r2SCAN meta-GGA gives the (101̄0) Co₂Ni₄Ge₃ surface in #193 a meta-GGA (r2SCAN) adsorption energy for *H of -0.69 eV, a r2SCAN Ead(CH₃) of 0.49 eV and an E_ads(H) − E_ads(CH₃) (r²SCAN) of -1.18 eV.